Computed values

At the DFT (PBE) level, Nb₂Ru₂ZrN₅ (Imm2) (at 5 GPa) shows a distance from nitrogen to the furthest atom in its first coordination sphere of 2.301 Å and a relative volume variation of -1.628 %. According to DFT (PBE), TiZr₂N₃ (C2/m) (-1.6% uniaxial strain along [010]) has a distance from nitrogen to the furthest atom in its first coordination sphere of 2.306 Å and an average lateral strain of 0.418 %. According to DFT (PBEsol), Ge₃Si₃N₈ (C2) (+1% biaxial strain in the (010) plane) has a distance from nitrogen to the furthest atom in its first coordination sphere of 1.872 Å and a lattice strain Δd/d_0 of the (010) planes of -1.097 %. At the rev-vdW-DF2 level, InB₇N₈ (Amm2) (at 1 GPa) shows a distance from nitrogen to the furthest atom in its first coordination sphere of 1.568 Å and a relative volume variation of -2.678 %. At the DFT (PBE) level, Ga₃InN₄ (Amm2) shows a distance from nitrogen to the furthest atom in its first coordination sphere of 2.138 Å. According to DFT (PBEsol), InSc₂YN₄ (Pmmm) (+3% biaxial strain in the (100) plane) has a distance from nitrogen to the furthest atom in its first coordination sphere of 2.406 Å and a lattice strain Δd/d_0 of the (100) planes of -1.381 %. At the DFT (PBEsol) level, Zr3NbN4 (Cmmm) shows a distance from nitrogen to the furthest atom in its first coordination sphere of 2.265 Å. At the DFT (PBEsol) level, InAlSc₃YN₆ (Pmm2) shows a distance from nitrogen to the furthest atom in its first coordination sphere of 2.332 Å. According to DFT (PBEsol), Sn₂Ge₃SiN₈ (Cm) (-2.4% uniaxial strain along [001]) has a distance from nitrogen to the furthest atom in its first coordination sphere of 2.132 Å and an average lateral strain of 0.557 %. At the DFT (PBEsol) level, Mg2GeSiN4 (Pc) (+3.6% uniaxial strain along [100]) shows a distance from nitrogen to the furthest atom in its first coordination sphere of 2.151 Å and an average lateral strain of -0.703 %. At the DFT (PBEsol) level, MoWCr₂N₄ (Pmm2) (-0.75% biaxial strain in the (001) plane) shows a distance from nitrogen to the furthest atom in its first coordination sphere of 2.118 Å and a lattice strain Δd/d_0 of the (001) planes of 0.407 %. According to r2SCAN meta-GGA, W₃Nb₃C₂N₄ (Cm) (+0.75% biaxial strain in the (001) plane) has a distance from nitrogen to the furthest atom in its first coordination sphere of 2.264 Å and a lattice strain Δd/d_0 of the (001) planes of -0.470 %. At the DFT (PBE) level, AlGaN₂ (Cm) (-3.6% biaxial strain in the (100) plane) shows a distance from nitrogen to the furthest atom in its first coordination sphere of 1.955 Å and a lattice strain Δd/d_0 of the (100) planes of 1.734 %. According to r2SCAN meta-GGA, Zr₃CN₂ (Immm) has a distance from nitrogen to the furthest atom in its first coordination sphere of 2.344 Å. At the DFT (PBE) level, Nb₂TaCN₂ (Imm2) (-1% biaxial strain in the (010) plane) shows a distance from nitrogen to the furthest atom in its first coordination sphere of 2.296 Å and a lattice strain Δd/d_0 of the (010) planes of 0.453 %. At the r2SCAN meta-GGA level, Ti₄ZrN₅ (Immm) (+2% biaxial strain in the (001) plane) shows a distance from nitrogen to the furthest atom in its first coordination sphere of 2.230 Å and a lattice strain Δd/d_0 of the (001) planes of -1.192 %. According to r2SCAN meta-GGA, InSc₄N₅ (Immm) has a distance from nitrogen to the furthest atom in its first coordination sphere of 2.328 Å. At the r2SCAN meta-GGA level, AlSc₂N₃ (Immm) shows a distance from nitrogen to the furthest atom in its first coordination sphere of 2.255 Å. At the r2SCAN meta-GGA level, NbTaCN (Pm) (-3% uniaxial strain along [100]) shows a distance from nitrogen to the furthest atom in its first coordination sphere of 2.137 Å and an average lateral strain of 0.999 %. According to DFT (PBE), Al₂GaN₃ (Pm) (+0.5% uniaxial strain along [010]) has a distance from nitrogen to the furthest atom in its first coordination sphere of 1.972 Å and an average lateral strain of -0.119 %. At the DFT (PBEsol) level, Si5GeN8 (Pm) (-1.5% uniaxial strain along [100]) shows a distance from nitrogen to the furthest atom in its first coordination sphere of 1.840 Å and an average lateral strain of 0.437 %. According to r2SCAN meta-GGA, NbHfN₂ (Cm) (+2% biaxial strain in the (001) plane) has a distance from nitrogen to the furthest atom in its first coordination sphere of 2.379 Å and a lattice strain Δd/d_0 of the (001) planes of -1.373 %. According to r2SCAN meta-GGA, HfZr2TiN4 (Pmm2) (+1% biaxial strain in the (001) plane) has a distance from nitrogen to the furthest atom in its first coordination sphere of 2.301 Å and a lattice strain Δd/d_0 of the (001) planes of -0.530 %. At the r2SCAN meta-GGA level, CrSr₂N₃ (P-1) (at 12 GPa) shows a distance from nitrogen to the furthest atom in its first coordination sphere of 1.852 Å and a relative volume variation of -9.537 %. According to r2SCAN meta-GGA, Nb₂TaZr₂N₅ (Imm2) has a distance from nitrogen to the furthest atom in its first coordination sphere of 2.306 Å. According to r2SCAN meta-GGA, AlGa₂N₃ (Immm) (+0.5% uniaxial strain along [001]) has a distance from nitrogen to the furthest atom in its first coordination sphere of 2.128 Å and an average lateral strain of -0.097 %. According to DFT (PBEsol), Ta3CN2 (Pmm2) has a distance from nitrogen to the furthest atom in its first coordination sphere of 2.178 Å. According to r2SCAN meta-GGA, HfTi3N4 (C2/m) (-3% biaxial strain in the (100) plane) has a distance from nitrogen to the furthest atom in its first coordination sphere of 2.170 Å and a lattice strain Δd/d_0 of the (100) planes of 2.190 %. At the r2SCAN meta-GGA level, In₂ScYN₄ (Cm) (-1% biaxial strain in the (100) plane) shows a distance from nitrogen to the furthest atom in its first coordination sphere of 2.392 Å and a lattice strain Δd/d_0 of the (100) planes of 0.519 %. According to r2SCAN meta-GGA, WHfN₂ (P-6m2) (at 8 GPa) (remark: doubtful) has a distance from nitrogen to the furthest atom in its first coordination sphere of 2.573 Å. At the DFT (PBEsol) level, VNbN₂ (Pmm2) (+0.75% biaxial strain in the (001) plane) shows a distance from nitrogen to the furthest atom in its first coordination sphere of 2.175 Å and a lattice strain Δd/d_0 of the (001) planes of -0.410 %. At the DFT-LDA level, AlB5N6 (Cm) (at 4 GPa) shows a distance from nitrogen to the furthest atom in its first coordination sphere of 1.810 Å and a relative volume variation of -1.115 %.